DFT results

## Pd4Se (P-421c)
DFT (r2SCAN) results
volume per atom: 15.8 Å3/atom